Computed values

transition-state theory on r2SCAN+rVV10 predicts that the reaction [C2H3O2]* + Ru(EtCp)(NC4H4) → EtCp* + [C2H3O2]Ru(NC4H4) (Ru(EtCp)(NC4H4) = (ethylcyclopentadienyl)(pyrrolyl)ruthenium) at a full inhibitor layer of acetic acid (bound by AcOH + NH2* → C2H3O2* + NH3; 4.3 per nm²) on a-Si₃N₄ surface bearing 4.3 NH₂ groups and 4.3 NH groups per nm² (1.16 nm² cell, gas at 10 Pa) (remark: not checked against measurements; from a constrained structure, not a true saddle; its edge-sharing tetrahedra may be unusually reactive; one patch of a glass that a learned potential made; the slab has a lower form; with estimated vibrations) has a log₁₀ of the Arrhenius prefactor for the surface reaction starting from the adsorbed state, in s⁻¹, at 250 °C of 12.2 and a log10[k(250 °C)/s⁻¹] for the adsorbed precursor state reacting of -41.0.
transition-state theory on r2SCAN+rVV10 predicts that the reaction O-H* + Ru(C6H6)(chd) → O-Ru(chd)(C6H6·H)* (Ru(C6H6)(chd) = (benzene)(1,3-cyclohexadiene)ruthenium) on methylated a-SiO₂ slab modeling SiOCH, bearing 2.8 Si-CH₃ groups and 1.4 OH groups per nm² (1.45 nm² cell, gas at 10 Pa) (remark: this method missed its lab check on sticking probabilities; a higher saddle may lie on the way; a lower path may exist; one patch of a glass that a learned potential made; the slab may have a lower form; with estimated vibrations) has a log₁₀ of the Arrhenius prefactor for the surface reaction starting from the adsorbed state, in s⁻¹, at 250 °C of 11.7 and a log10[k(250 °C)/s⁻¹] for the adsorbed precursor state reacting of -2.6.